{"formula": "diamond cubic Si", "sg": "Fd-3m, cubic", "case": "Al_Si-Cr_i complex, charge 0, spin 5/2, about C3v symmetry, nucleus: Cr with 9 Si at 2.50 to 2.77 Å and 1 Al at 2.51 Å, part of the defect and with the most spin", "xc": "PBEsol on HSE06 geometries", "Voronoi spin population of the atom [electrons]": 3.254}